Calculated properties

With HSE06+D3(BJ), we obtain for monoclinic Zr3HfCl8 in Cm (remark: doubtful: it includes the strain energy of another functional's geometry) an energy of mixing from ZrCl2 and HfCl2 in the Fmm2 structure of -0.841 meV/atom.